Simulation summary

| crystal | system | functional | remark | result |
|---|---|---|---|---|
| reaction Ir(acac)(CO)2* → Ir(CH3C(O)CC(CH3)O)(CO)2* + H* on Ir(111) precovered with 2.5 acac per nm² | 1.61 nm² cell, acac: acetylacetonate | rev-vdW-DF2 | - | dTS(C-H), breaking bond 1.48 Å; magnitude of the imaginary vibrational wavenumber at the saddle point, slab kept rigid 695 1/cm; Bader charge on the adsorbate in the transition state (net) -0.59 e; zero-point vibrational energy correction to the forward reaction barrier -0.16 eV |
| the reaction CH3CHC(C)O* + O* → CH2CHC(C)O* + OH* on Ru(10-15) | - | rev-vdW-DF2 | - | dTS(C-H), breaking bond 1.43 Å; H–O distance in the transition state, forming bond 1.38 Å; magnitude of the imaginary vibrational wavenumber at the saddle point, slab kept rigid 1498 1/cm; Bader charge on the adsorbate in the transition state (net) -1.66 e; zero-point vibrational energy correction to the forward reaction barrier -0.15 eV |
| dissociation of adsorbed CHCHCCH into adsorbed CHCHCC and H on the Co/Si-terminated CoSi2(110) surface | - | rev-vdW-DF2 | - | dTS(C-H), breaking bond 1.66 Å; magnitude of the imaginary vibrational wavenumber at the saddle point, slab kept rigid 961 1/cm; Bader charge on the adsorbate in the transition state (net) -2.30 e; zero-point vibrational energy correction to the forward reaction barrier -0.21 eV |
| reaction Hf(N(CH3)2)2* → Hf(CH3NCH2)(N(CH3)2)* + H* on Si-terminated HfSi(210) (axes b < c < a) | - | rev-vdW-DF2 | the barrier may be too low, as DFT didn't follow the whole path | dTS(C-H), breaking bond 1.56 Å; magnitude of the imaginary vibrational wavenumber at the saddle point, slab kept rigid 1087 1/cm; Bader charge on the adsorbate in the transition state (net) -0.18 e; zero-point vibrational energy correction to the forward reaction barrier -0.15 eV |
| N(CH3)2* → CH3NCH2* + H* on the Si-terminated tetragonal MoSi2(112) surface | - | rev-vdW-DF2 | - | dTS(C-H), breaking bond 1.75 Å; magnitude of the imaginary vibrational wavenumber at the saddle point, slab kept rigid 689 1/cm; Bader charge on the adsorbate in the transition state (net) -0.74 e; zero-point vibrational energy correction to the forward reaction barrier -0.15 eV |
| CH2C(a) → CHC(a) + H(a) on the Si-terminated (110) face of Mo3Si | - | rev-vdW-DF2 | - | dTS(C-H), breaking bond 1.67 Å; magnitude of the imaginary vibrational wavenumber at the saddle point, slab kept rigid 835 1/cm; Bader charge on the adsorbate in the transition state (net) -1.83 e; zero-point vibrational energy correction to the forward reaction barrier -0.16 eV |
| dissociation of adsorbed CH3C(CH2)OH into adsorbed CH3C(CH)OH and H on the Al/Co-terminated CoAl(110) surface | - | rev-vdW-DF2 | - | dTS(C-H), breaking bond 1.65 Å; magnitude of the imaginary vibrational wavenumber at the saddle point, slab kept rigid 732 1/cm; Bader charge on the adsorbate in the transition state (net) -0.92 e; zero-point vibrational energy correction to the forward reaction barrier -0.12 eV |
| dissociation of adsorbed CH2CCHCCH2 into adsorbed CH2CCHCCH and H on the Ni/Si-terminated NiSi(111) surface | - | rev-vdW-DF2 | the surface itself rearranges | dTS(C-H), breaking bond 1.66 Å; magnitude of the imaginary vibrational wavenumber at the saddle point, slab kept rigid 883 1/cm; Bader charge on the adsorbate in the transition state (net) -3.04 e; zero-point vibrational energy correction to the forward reaction barrier -0.12 eV |
| dissociation of adsorbed CH2NH into adsorbed CHNH and H on the Co/Si-terminated CoSi(100) surface | - | rev-vdW-DF2 | - | dTS(C-H), breaking bond 1.69 Å; magnitude of the imaginary vibrational wavenumber at the saddle point, slab kept rigid 476 1/cm; Bader charge on the adsorbate in the transition state (net) -0.68 e; zero-point vibrational energy correction to the forward reaction barrier -0.16 eV |
| the reaction cyclo[C(CH2CH3)CH2CH2CHCH]* → EtCpH* + H* on Ni(111) | EtCpH: 1-ethylcyclopentadiene | rev-vdW-DF2 | - | dTS(C-H), breaking bond 1.42 Å; magnitude of the imaginary vibrational wavenumber at the saddle point, slab kept rigid 677 1/cm; Bader charge on the adsorbate in the transition state (net) -0.31 e; zero-point vibrational energy correction to the forward reaction barrier -0.14 eV |
| H-transfer step from adsorbed CH2N to the Mo(111) surface, CH2N* → HCN* + H* | - | rev-vdW-DF2 | - | dTS(C-H), breaking bond 1.44 Å; magnitude of the imaginary vibrational wavenumber at the saddle point, slab kept rigid 965 1/cm; Bader charge on the adsorbate in the transition state (net) -1.49 e; zero-point vibrational energy correction to the forward reaction barrier -0.17 eV |
| reaction CpH* → (Cp)* + H* on N-terminated ε-TaN(10-11) | - | rev-vdW-DF2 | - | dTS(C-H), breaking bond 1.52 Å; magnitude of the imaginary vibrational wavenumber at the saddle point, slab kept rigid 826 1/cm; Bader charge on the adsorbate in the transition state (net) -0.81 e; zero-point vibrational energy correction to the forward reaction barrier -0.11 eV |
| the reaction CH3CH2CH2CH* → CH3CH2CH2C* + H* on Al/Ir-terminated IrAl(110) | - | rev-vdW-DF2 | - | dTS(C-H), breaking bond 1.42 Å; magnitude of the imaginary vibrational wavenumber at the saddle point, slab kept rigid 274 1/cm; Bader charge on the adsorbate in the transition state (net) -0.76 e; zero-point vibrational energy correction to the forward reaction barrier -0.13 eV |
| PtSi(011) surface reaction cyclo[C(CH)CCHCHCH]* → cyclo[C(CH)CCCHCH]* + H* (silicon termination, unit cell with b < a < c) | - | rev-vdW-DF2 | - | dTS(C-H), breaking bond 1.67 Å; magnitude of the imaginary vibrational wavenumber at the saddle point, slab kept rigid 1094 1/cm; Bader charge on the adsorbate in the transition state (net) -1.47 e; zero-point vibrational energy correction to the forward reaction barrier -0.22 eV |
| the reaction iPr-amd* + O* → CH3CH(CH2)NC(CH3)NCH(CH3)CH3* + OH* on Co(0001) | iPr-amd: N,N'-diisopropylacetamidinate | rev-vdW-DF2 | - | dTS(C-H), breaking bond 1.51 Å; H–O distance in the transition state, forming bond 1.19 Å; magnitude of the imaginary vibrational wavenumber at the saddle point, slab kept rigid 1386 1/cm; Bader charge on the adsorbate in the transition state (net) -1.58 e; zero-point vibrational energy correction to the forward reaction barrier -0.21 eV |
| cyclo[C(CH2CH3)CH2CH2CH2CH]* to cyclo[C(CH2CH3)CH2CH2CHCH]* + H* over Ni-terminated δ-Ni2Si(100) (axes b < a < c) | - | rev-vdW-DF2 | - | dTS(C-H), breaking bond 1.63 Å; magnitude of the imaginary vibrational wavenumber at the saddle point, slab kept rigid 854 1/cm; Bader charge on the adsorbate in the transition state (net) -0.21 e; zero-point vibrational energy correction to the forward reaction barrier -0.16 eV |
| dissociation of adsorbed CCHCHCHC into adsorbed CCHCHCC and H on the Al/Rh-terminated RhAl(110) surface | - | rev-vdW-DF2 | - | dTS(C-H), breaking bond 1.45 Å; magnitude of the imaginary vibrational wavenumber at the saddle point, slab kept rigid 723 1/cm; Bader charge on the adsorbate in the transition state (net) -1.56 e; zero-point vibrational energy correction to the forward reaction barrier -0.17 eV |
| the reaction CH2CCHCH* + O* → CH2CCHC* + OH* on Rh(111) | - | rev-vdW-DF2 | - | dTS(C-H), breaking bond 1.45 Å; H–O distance in the transition state, forming bond 1.25 Å; magnitude of the imaginary vibrational wavenumber at the saddle point, slab kept rigid 1683 1/cm; Bader charge on the adsorbate in the transition state (net) -1.06 e; zero-point vibrational energy correction to the forward reaction barrier -0.15 eV |
| dissociation of adsorbed CH3NCH into adsorbed CH2NCH and H on the Hf/N-terminated HfN(100) surface | - | rev-vdW-DF2 | the program warned about an electronic state | dTS(C-H), breaking bond 1.83 Å; magnitude of the imaginary vibrational wavenumber at the saddle point, slab kept rigid 676 1/cm; Bader charge on the adsorbate in the transition state (net) -1.32 e; zero-point vibrational energy correction to the forward reaction barrier -0.19 eV |
| surface step CHCHCHCHCHC(ads) → CHCCHCHCHC(ads) + H(ads) on CsCl-structured RuSi(110) with mixed Ru/Si termination | - | rev-vdW-DF2 | the barrier may be too low, as DFT didn't follow the whole path | dTS(C-H), breaking bond 1.63 Å; magnitude of the imaginary vibrational wavenumber at the saddle point, slab kept rigid 706 1/cm; Bader charge on the adsorbate in the transition state (net) -1.77 e; zero-point vibrational energy correction to the forward reaction barrier -0.13 eV |
| Ni(CH2CHCH2)2(a) → Ni(CH2CHCH2)(CH2CHCH)(a) + H(a) on the Si-terminated (111) face of NiSi2 | - | rev-vdW-DF2 | - | dTS(C-H), breaking bond 1.62 Å; magnitude of the imaginary vibrational wavenumber at the saddle point, slab kept rigid 1151 1/cm; Bader charge on the adsorbate in the transition state (net) -1.95 e; zero-point vibrational energy correction to the forward reaction barrier -0.20 eV |
| dissociation of adsorbed CH3CH2CHC into adsorbed CH3CHCHC and H on the N/Ti-terminated TiN(100) surface | - | rev-vdW-DF2 | - | dTS(C-H), breaking bond 1.58 Å; magnitude of the imaginary vibrational wavenumber at the saddle point, slab kept rigid 694 1/cm; Bader charge on the adsorbate in the transition state (net) -0.25 e; zero-point vibrational energy correction to the forward reaction barrier -0.16 eV |
| CH2NH(a) → CHNH(a) + H(a) on the Al-terminated (110) face of Al3Ta | - | rev-vdW-DF2 | - | dTS(C-H), breaking bond 1.49 Å; magnitude of the imaginary vibrational wavenumber at the saddle point, slab kept rigid 355 1/cm; Bader charge on the adsorbate in the transition state (net) -1.45 e; zero-point vibrational energy correction to the forward reaction barrier -0.17 eV |
| N(CH3)2(a) → CH3NCH2(a) + H(a) on the Al-terminated (100) face of RuAl | - | rev-vdW-DF2 | - | dTS(C-H), breaking bond 1.85 Å; magnitude of the imaginary vibrational wavenumber at the saddle point, slab kept rigid 517 1/cm; Bader charge on the adsorbate in the transition state (net) -0.97 e; zero-point vibrational energy correction to the forward reaction barrier -0.18 eV |